{"compound": "amorphous Si77B12Zr11 oxide", "method": "r2SCAN+rVV10", "remark": "a learned potential made the glass", "constant-volume specific heat (harmonic approximation, 500 K) [J g⁻¹ K⁻¹]": 0.895, "constant-volume specific heat (harmonic approximation, 600 K) [J g⁻¹ K⁻¹]": 0.954}
{"compound": "a-Y–Si–O (21.8 at.% Y, 15.2 at.% Si and 63 at.% O)", "method": "r2SCAN+rVV10", "remark": "a learned potential made the glass; this method failed its lab check; its conductivities tend to be low", "harmonic Allen-Feldman heat conductivity at 300 K [W m-1 K-1]": 0.769, "thermal diffusivity at 300 K [mm²/s]": 0.349}
{"compound": "a-Si–Al–O (21.1 at.% Si, 14.7 at.% Al and 64.2 at.% O)", "method": "r2SCAN+rVV10", "remark": "a learned potential made the glass", "constant-volume specific heat (harmonic approximation, 500 K) [J g⁻¹ K⁻¹]": 0.986, "constant-volume specific heat (harmonic approximation, 600 K) [J g⁻¹ K⁻¹]": 1.05}
{"compound": "amorphous CoY alloy (atomic ratio Co:Y = 79:21)", "method": "DFT-r2SCAN", "remark": "a learned potential made the glass", "constant-volume specific heat (harmonic approximation, 100 K) [J g⁻¹ K⁻¹]": 0.239, "constant-volume specific heat (harmonic approximation, 150 K) [J g⁻¹ K⁻¹]": 0.304, "constant-volume specific heat (harmonic approximation, 200 K) [J g⁻¹ K⁻¹]": 0.334, "constant-volume specific heat (harmonic approximation, 250 K) [J g⁻¹ K⁻¹]": 0.350, "constant-volume specific heat (harmonic approximation, 300 K) [J g⁻¹ K⁻¹]": 0.359, "constant-volume specific heat (harmonic approximation, 400 K) [J g⁻¹ K⁻¹]": 0.369}
{"compound": "a-Si–K–O (29.4 at.% Si, 7.8 at.% K and 62.8 at.% O)", "method": "r2SCAN+rVV10", "remark": "a learned potential made the glass", "constant-volume specific heat (harmonic approximation, 500 K) [J g⁻¹ K⁻¹]": 0.935, "constant-volume specific heat (harmonic approximation, 600 K) [J g⁻¹ K⁻¹]": 0.992}
{"compound": "amorphous HfAl2O5", "system": "C on O's site, mean over sites", "method": "DFT-HSE06", "remark": "this method missed its lab check; a learned potential made the glass; only 2 of 6 sites gave a value", "vertical transition level (0 → -1) relative to the valence band maximum [eV]": 5.48, "vertical CTL (0 → -1) depth from the CBM [eV]": 0.38}
{"compound": "a-HfSiO₄", "system": "Cl replacing O (Cl_O)", "method": "DFT-HSE06", "remark": "this method missed its lab check; a learned potential made the glass; only 2 of 6 sites gave a value", "σ[ε_vert(0→-1) − E_VBM] over sites [eV]": 0.21}
{"compound": "amorphous Zr32Ge5Te63 oxide", "method": "r2SCAN+rVV10", "remark": "a learned potential made the glass", "constant-volume specific heat (harmonic approximation, 500 K) [J g⁻¹ K⁻¹]": 0.462, "constant-volume specific heat (harmonic approximation, 600 K) [J g⁻¹ K⁻¹]": 0.477}
{"compound": "amorphous Ge24Sb24Si21Te31", "method": "r2SCAN with HSE06's shift", "remark": "a learned potential made the glass", "index of refraction at 1550 nm": 4.334}
{"compound": "a-Ti–Zr–O (23.7 at.% Ti, 9.7 at.% Zr and 66.7 at.% O)", "method": "r2SCAN+rVV10", "remark": "a learned potential made the glass; this method failed its lab check; its conductivities tend to be low", "harmonic Allen-Feldman heat conductivity at 300 K [W m-1 K-1]": 1.11, "thermal diffusivity at 300 K [mm²/s]": 0.424}
{"compound": "a-Ti–Zr–La–O (17.2 at.% Ti, 11 at.% Zr, 6.2 at.% La and 65.6 at.% O)", "method": "r2SCAN+rVV10", "remark": "a learned potential made the glass", "average La Born effective charge Z* [e]": 4.44, "average O Born effective charge Z* [e]": -2.59, "average Ti Born effective charge Z* [e]": 4.88, "average Zr Born effective charge Z* [e]": 5.34}
{"compound": "a-Al–Ti–Zr–Hf–O (10.2 at.% Al, 9.5 at.% Ti, 8.8 at.% Zr, 6.7 at.% Hf and 65 at.% O)", "method": "r2SCAN+rVV10", "remark": "a learned potential made the glass", "Cahill-Pohl minimum thermal conductivity at 300 K [W m-1 K-1]": 1.1, "high-temperature k_min from the Cahill model [W m-1 K-1]": 1.3, "longitudinal sound velocity [km/s]": 5.89, "shear wave velocity [km/s]": 3.11}
{"compound": "a-Al–Hf–O (32.6 at.% Al, 6.2 at.% Hf and 61.2 at.% O)", "method": "r2SCAN+rVV10", "remark": "a learned potential made the glass; this method failed its lab check; its conductivities tend to be low", "vibrational thermal conductivity at 100 K in the Allen–Feldman model [W m-1 K-1]": 0.441, "vibrational thermal conductivity at 150 K in the Allen–Feldman model [W m-1 K-1]": 0.705, "vibrational thermal conductivity at 200 K in the Allen–Feldman model [W m-1 K-1]": 0.916, "vibrational thermal conductivity at 250 K in the Allen–Feldman model [W m-1 K-1]": 1.07, "vibrational thermal conductivity at 400 K in the Allen–Feldman model [W m-1 K-1]": 1.35, "vibrational thermal conductivity at 500 K in the Allen–Feldman model [W m-1 K-1]": 1.43}
{"compound": "a-Zn–Hf–Sn–O (32.7 at.% Zn, 6.6 at.% Hf, 4.9 at.% Sn and 55.8 at.% O)", "method": "DFT-r2SCAN", "remark": "a learned potential made the glass", "static k value": 15.522}
{"compound": "amorphous Zr₇Cu₃ alloy", "method": "DFT-r2SCAN", "remark": "a learned potential made the glass", "Kubo–Greenwood ρ_dc at 300 K [μΩ-cm]": 159}
{"compound": "amorphous Sb25Ge7Te68", "method": "r2SCAN+rVV10", "remark": "a learned potential made the glass", "constant-volume specific heat (harmonic approximation, 100 K) [J g⁻¹ K⁻¹]": 0.172, "constant-volume specific heat (harmonic approximation, 150 K) [J g⁻¹ K⁻¹]": 0.188, "constant-volume specific heat (harmonic approximation, 200 K) [J g⁻¹ K⁻¹]": 0.195, "constant-volume specific heat (harmonic approximation, 250 K) [J g⁻¹ K⁻¹]": 0.198, "constant-volume specific heat (harmonic approximation, 300 K) [J g⁻¹ K⁻¹]": 0.200, "constant-volume specific heat (harmonic approximation, 400 K) [J g⁻¹ K⁻¹]": 0.202}